A v_Fe⁰ center (next to 8 Fe) in D03 Fe₃Si (supercell of 32 atoms, under iron-rich conditions) was studied in PET-OMat-S (machine-learned potential), where its defect formation energy equals 1.55 eV.
Within PBE+D3(BJ), an I_Te center (3-fold site) in bismuth telluride Bi₂Te₃ (space group R3̄m) (substituted fraction x = 1/21) is found to have a cell parameter a of 4.434 Å, a cell length c of 29.93 Å, a mean distance between the dopant and its 3 nearest neighbours of 3.243 Å and a change in cell volume per atom of 1.029 %.